When Al on Ga's site with added F near the interface of amorphous SiO2 on amorphous InGaZnO4 (model 2) (4.1 Å into the amorphous InGaZnO4 from interface 1) is calculated with HISS (remark: one site in one model; includes a wider rearrangement of the stack; the same calculation in HSE06 missed its lab check), the transition level above valence band of amorphous InGaZnO4 (+1/-1) is 1.70 eV.